First-principles data

Crystal, Symmetry, Method, Volume [Å³ per atom]
TiNbNi2Zn2, P-3m1, PET-OMAD-S (machine-learned potential), 13.2